Simulation summary

Lu2SO2 (Ima2)
functional: r²SCAN+D3(BJ)
remark: doubtful: it includes the strain energy of another functional's geometry
formation energy referenced to the R$\bar{3}$c phases of Lu$_2$S$_3$ and Lu$_2$O$_3$: 49.82 meV per atom